Computed values

According to r²SCAN+rVV10, Tl2MnUTe4 (space group P2/m) has a mean Bader charge (Tl) of 0.47 e, a mean Bader charge (Mn) of 1.03 e, a mean Bader charge (U) of 1.71 e and a mean Bader charge (Te) of -0.92 e.
According to r2SCAN meta-GGA, CuIn₄SbS₈ (space group No. 160) has a mean Bader charge (Cu) of 0.60 e, a mean Bader charge (In) of 1.43 e, a mean Bader charge (Sb) of 1.31 e and a mean Bader charge (S) of -0.95 e.
According to r²SCAN+U+rVV10, CuZn₂Cl₆ (space group No. 15) has a mean Bader charge (Cu) of 1.02 e, a mean Bader charge (Zn) of 1.18 e and a mean Bader charge (Cl) of -0.56 e.
At the r2SCAN meta-GGA level, CsAgGeF6 (space group P312) shows a mean Bader charge (Cs) of 0.96 e, a mean Bader charge (Ag) of 0.80 e, a mean Bader charge (Ge) of 2.79 e and a mean Bader charge (F) of -0.76 e.